Simulation summary

With DFT-PBE, we obtain for CoAg4Al7 (space group P2/m) (at 4 GPa) an electronic DOS in a window of about ±0.4 eV centered on the Fermi energy of 0.400 states/eV per atom.
Calculations on trigonal Si$_{2}$CGe (space group No. 156) with BLYP yield an electronic DOS in a window of about ±0.4 eV centered on the Fermi energy of 0.191 states/eV per atom.
Calculations on ZrMo2ReS8 (space group P3m1) (+2.4% biaxial strain in the (0001) plane) with rev-vdW-DF2 (remark: doubtful) yield an electronic DOS in a window of about ±0.4 eV centered on the Fermi energy of 0.279 states/eV per atom.
Calculations on monoclinic ordered Ta$_{0.5}$Nb$_{0.5}$O$_{2}$ (space group No. 14) (-3% uniaxial strain along [100]) with DFT (r2SCAN) yield an electronic DOS in a window of about ±0.4 eV centered on the Fermi energy of 0.395 states/eV per atom, an energy relative to the unstrained structure of 6.371 meV/atom and a longitudinal stress in uniaxial tension (+) or compression (−) of -5.396 GPa.